DFT results

LC-ωPBE-D3(BJ)/SMD//B3LYP-D4 predicts that the wet-etch step in which HF in water breaks the Si-C bond of the SiC or SiCO model cluster Si(OH)3-CH2SiH3 (2 additional explicit water molecules, 1 M etchant, associative pathway, not the lowest path found) (remark: this method missed its lab check) has a Gibbs free energy barrier at 25 °C (largest rise from the reactants or any preceding minimum) of 172.2 kJ mol⁻¹.
DFT (r2SCAN) gives technetium substituting for zirconium (TcZr) in monoclinic zirconium oxide (charge-state-specific ground-state geometry) (remark: not checked against measurements) a (0/-) charge transition level above the VBM of 3.34 eV, a pressure dependence of the (0/-1) level above E_V, d(E_T − E_V)/dP of 17 meV/GPa and a ∂(E_CBM − ε(0/-1))/∂P of -16 meV/GPa.
HSE06 + Boltzmann transport with a constant relaxation time predicts that LaOs2Si2 (I4/mmm, #139) (r2SCAN-relaxed structure) (remark: the same calculation in r2SCAN missed its lab check on Hall coefficients for a constant mean free path; so anisotropic that a polycrystal's value can lie far from the mean) has an ordinary low-field Hall coefficient R_H for B ∥ a at 295 K (negative for electrons) of 4.36 ×10⁻¹⁰ m³/C, a normal Hall coefficient at 295 K in a weak magnetic field parallel to c (negative for n-type conduction) of 2.94 ×10⁻¹⁰ m³/C and a directional mean of the ordinary Hall coefficient for ω_cτ ≪ 1 at 295 K (R_H < 0 for electrons) of 3.88 ×10⁻¹⁰ m³/C.
HSE06 on r2SCAN+rVV10 geometries predicts that the polar Pca2₁ phase of Hf0.5Zr0.5O2 with 6.25 cat.% Al and compensating vacancies on 1.56% of O sites ((001) film, biaxial strain ε = -1%, one Hf15Zr15Al2O63 quasirandom cell, lowest-lying unconstrained +P to −P path found, 32 f.u.) (remark: not checked against measurements) has a switching barrier E_b of 27.6 meV per formula unit.
DFT (r2SCAN) gives a Ga atom (bonded to 4 O; to 5 O without the defect; 2.26 Å from the defect) at an O vacancy (charge 0; the missing O was bonded to 3 Ga; nearest metals Ga at 1.5 Å, Ga at 1.6 Å, Ga at 2.3 Å, In at 3.1 Å and Ga at 3.4 Å) in amorphous In-Ga oxide (In:Ga = 1:5) (remark: not checked against measurements; a learned potential made the glass; with the core hole its sign may differ) an initial-state ΔBE(Ga 1s) vs. the Ga mean in the defect-free film of 0.93 eV and a Ga 1s binding energy shift in the initial-state approximation, relative to the same atom without the defect of 0.46 eV.
ωB97M-V/SMD//B3LYP-D4 predicts that aqueous-phase rupture of the Si–O linkage by H2O, facilitated by H3PO4, in tin silicate modeled as the cluster Si(OH)3-OSn(OH)3 (associative pathway, 3 additional explicit waters, etchant concentration 1 mol/L) (remark: this method missed its lab check; the metal has fewer neighbors than in many solids, so may react far more easily than its film; the metal may hold too few waters; forms with a further bridge, which can be much lower, were left out) has a gas-phase electronic energy component of the Gibbs free energy of activation at 25 °C of 139.3 kJ mol⁻¹, a solvation part of ΔG_act (continuum model, T = 25 °C) of -90.5 kJ mol⁻¹, a ΔZPE term of the free-energy barrier ΔG‡ at 25 °C of 6.4 kJ mol⁻¹, a thermal enthalpy component of the free energy barrier at 25 °C of -3.1 kJ mol⁻¹ and a −TΔS‡ at 25 °C of 7.2 kJ mol⁻¹.
HSE06 on r2SCAN geometries gives an In atom (with a share of the trapped electrons; neighbours O at 2.08, 2.22 and 2.28 Å; nearest metal Zn at 2.75 Å; 3.24 Å from the defect) at interstitial H (charge -1; as a hydroxyl; nearest metals Zn at 2.5 Å, Zn at 2.6 Å, Ga at 2.7 Å, Zn at 2.8 Å and Ga at 3.2 Å) in amorphous InGaZnO4 (cooled at 3 K/ps) (remark: such values missed their lab check, which had only other elements; a learned potential made the glass; metals trap two of the electrons, and in HSE06 such forms are almost never as stable as charge +1; includes a lasting rearrangement of the glass) a ¹¹⁵In C_Q of -468 MHz and a η (EFG) of 0.68.
HISS gives regular O site near the interface between amorphous In3GaZn2O8 and amorphous HfO2 on top of it (2.0 Å into the amorphous HfO2 from interface 1, total charge +1, reaction: O-H → H on another O, sought towards the channel's middle) (remark: one path at one site in one model; a higher saddle may be missing; more than one step, with one saddle converged; not checked against measurements) a forward energy barrier of 1.19 eV.
r2SCAN+rVV10 gives the reaction O-H* + Hf(NMe2)4 → O-Hf(NMe2)3* + HNMe2 (Hf(NMe2)4 = tetrakis(dimethylamido)hafnium) at a full inhibitor layer of trichloro(propyl)silane (bound by Si(nPr)Cl3 + H* → SiC3H7Cl2* + HCl; 2.5 per nm²), less one molecule per cell, on amorphous HfO2 film surface with an areal OH density of 6.7/nm² (1.19 nm² supercell) (remark: not checked against measurements; a surface atom is drawn up, over an unknown barrier; from a constrained structure, not a true saddle; one patch of a glass that a learned potential made; the top may be a constrained point on the way into the layer) an energy of the transition state with respect to the separated reactants of 0.20 eV, an activation barrier from the adsorbed state of 1.15 eV and an inhibitor-induced shift in transition-state energy (inhibited minus uninhibited surface, each at its best site) of 2.25 eV.
DFT (r2SCAN) gives Mn on the Al sublattice at the metastable structure of the Σ5 (310)[001] symmetric tilt boundary in θ-CuAl2 (solute concentration at the boundary of 1 atom/0.91 nm²) (remark: not checked against measurements) a solute binding energy at the most stable site relative to a substitutional site in bulk CuAl2, negative if bound of -0.39 eV.
HSE06-D3(BJ)//r2SCAN+rVV10 gives the reaction Mg* + 2 Cl* + iPrOH(g) → Mg vacancy + MgCl(OiPr)(g) + HCl(g) at a top Mg atom (originally bonded to 5 Cl) on MgCl2(10-14) (1.56 nm² surface cell) (remark: r2SCAN+rVV10 missed its lab check on which materials etch) an overall reaction energy per atom removed of 4.35 eV.
harmonic transition-state theory on r2SCAN+rVV10//rev-vdW-DF2 predicts that cyclo[C(C(CH3)2)CHCHC(CH3)CHCH]* → cyclo[C(C(CH2)(CH3))CHCHC(CH3)CHCH]* + H* on Ru(10-11) (remark: the same calculation in rev-vdW-DF2 missed its lab check on barriers) has a base-10 logarithm of the forward reaction rate constant in s⁻¹ at 200 °C of 11.8, a base-10 logarithm of the forward reaction rate constant in s⁻¹ at 300 °C of 12.0, a base-10 logarithm of the forward reaction rate constant in s⁻¹ at 400 °C of 12.1 and a log10 of the reverse rate constant in s⁻¹ at 300 °C, per site at unit coverages of 4.6.
ωB97X-D3(BJ) gives gaseous SiH(OEt)⁻ (doublet, anion of: ethoxohydridosilicon) a q_Hirshfeld(Si) of -0.43 e, a Hirshfeld charge on the terminal H atom bonded to the central Si of -0.17 e, a Hirshfeld charge of the OEt ligand of -0.40 e, a Hirshfeld atomic spin population of silicon of 0.83, a Hirshfeld spin population on the terminal H atom bonded to the central Si of 0.04 and a Hirshfeld spin population of the ethoxide ligand of 0.13.
DD-PBE0 on HSE06 geometries predicts that B on Si's site next to N on O's site in alpha-quartz SiO2 (P3221) (charge -1, spin 1/2, about C1 symmetry, nucleus: Si with 3 O at 1.63 Å and 1 N at 1.69 Å, 1.69 Å from the atom with the most spin) has an integrated spin magnetization in the atom's Voronoi volume of 0.022 electrons.
DFT (r2SCAN) predicts that the aluminum–hydrogen complex (Al_Zr–H_i) in hafnium zirconate (HfZrO4) (Pc, #7) (polar orthorhombic phase, Hf and Zr in alternate (001) planes, charge -2, atom: Hf with 1 H at 1.99 Å and 7 O at 2.03 to 2.36 Å, 2.0 Å from the defect) has a net Bader charge on Hf in the ground state of 2.58 e and a Hf Bader charge variation ΔQ with respect to the perfect lattice of -0.08 e.
B2GP-PLYP-D3(BJ)//ωB97X-D3(BJ) gives the gas-phase dissociative electron attachment e⁻ + EtCpH → C7H9 (SMILES C[CH]C1=CC=CC1) + H⁻ (parent molecule: 1-ethylcyclopentadiene) (remark: not checked against measurements; spin-contaminated) a 0 K thermochemical threshold energy of 2.84 eV.
DFT (r2SCAN) gives oxygen substituting for fluorine (OF) in calcium difluoride (CaF2) (Fm-3m, #225) (charge-state-specific ground-state geometry) (remark: the supercell may bias an open shell's anisotropy; not checked against measurements) a lowest eigenvalue of the elastic dipole tensor in charge state 0 (positive for lattice expansion) of -1.8 eV, a middle principal value of the elastic dipole tensor P_ij at q = 0 (positive = expands the crystal) of 2.7 eV and a largest principal value of the elastic dipole tensor in charge state 0 (positive for lattice expansion) of 2.7 eV.
ωB97M-V/C-PCM//B3LYP-D4 gives the aqueous cleavage of the Si-O bond of Si(OH)2-O in the ring Si(OH)2O(SiH2O)4 (a cluster model of SiO2) by HF with H3O⁺ (with 3 extra water molecules treated explicitly, 1 mol L⁻¹ preassembled etchant, via an associative pathway) (remark: this method missed its lab check) a ΔG_RC relative to isolated reactants (T = 25 °C) of 24.0 kJ mol⁻¹, a G(TS1) − G(separated reactants) for Si–F bond formation with H transfer at 25 °C of 76.7 kJ mol⁻¹, a free energy of intermediate 1 (adduct) at 25 °C with respect to the separated reactants of 50.1 kJ mol⁻¹, a Gibbs free energy change from the isolated reactants to the second transition state (hydrogen transfer) at 25 °C of 60.8 kJ mol⁻¹, a relative free energy at 25 °C of the adduct formed as the second intermediate, with the sum of the isolated reactants set to zero of 24.5 kJ mol⁻¹ and a free energy of the third transition state (2 hydrogen transfers) relative to the isolated reactants at 25 °C of 40.8 kJ mol⁻¹.
harmonic transition-state theory on rev-vdW-DF2 gives CHC(CH)N* → CHCCH* + N* on Mo(111) (remark: this method missed its lab check on barriers) a base-10 logarithm of the forward reaction rate constant in s⁻¹ at 200 °C of 6.4, a base-10 logarithm of the forward reaction rate constant in s⁻¹ at 300 °C of 7.6, a base-10 logarithm of the forward reaction rate constant in s⁻¹ at 400 °C of 8.5 and a log10 of the reverse rate constant in s⁻¹ at 300 °C, per site at unit coverages of 1.6.
ωB97M-V/SMD//B3LYP-D4 gives the intermediate in the aqueous oxidation of the Si-Si bond of SiH2(OH)-Si(SiH3)2GeH3 (a cluster model of SiGe) by peracetic acid (3 further explicit waters, etchant at 1 mol/L, multistep oxidation; at this point: adduct) a Si-Si Wiberg bond order (bond to the leaving group) of 0.84, an intrinsic atomic orbital partial charge on the central silicon atom of 0.97 e and a q_IAO(leaving Si) of -0.19 e.
ωB97M-V//ωB97X-D3(BJ) predicts that the gas-phase dissociation Hf(iPr)(OMe)3 → Hf(OMe)3 + iPr (remark: not checked against measurements) has a bond cleavage energy at 0 K of 3.00 eV.
transition-state theory with Eckart tunneling on CCSD(T)//ωB97X-D3(BJ) gives the gas-phase formation of SiHCl3 and SiCl(CH3)3 from SiCl4 and SiH(CH3)3 via ligand exchange (remark: not checked against measurements) a decadic logarithm of the reaction rate constant in cm³ per molecule per second at 100 °C in the high-pressure limit of -39.4, a decadic logarithm of the reaction rate constant in cm³ per molecule per second at 200 °C in the high-pressure limit of -34.1, a decadic logarithm of the reaction rate constant in cm³ per molecule per second at 300 °C in the high-pressure limit of -30.6 and a decadic logarithm of the reaction rate constant in cm³ per molecule per second at 400 °C in the high-pressure limit of -28.1.
DFT (r2SCAN) gives Cu on Ti's site in amorphous Ru50Ti50 (mean over sites) (remark: not checked against measurements; a learned potential made the glass; only 1 site gave a value) a substitutional energy with respect to bulk copper and bulk titanium of 1.10 eV.
DD-PBE0 predicts that oxygen interstitial (O_i) in a-In-Ga-Zn-O with In:Ga:Zn = 3:1:2 (site whose relaxed geometry at charge 0 is a peroxide anion, cation neighbors In at 2.15 and 2.17 Å for one O, Zn at 2.00 Å and In at 2.26 Å for its partner) (remark: a learned potential made the glass; not checked against measurements, and a related check on crystals missed; one site in one model) has a (0/2-) charge transition level below the CBM of 1.22 eV and a (0/2-) charge transition level above the VBM of 1.79 eV.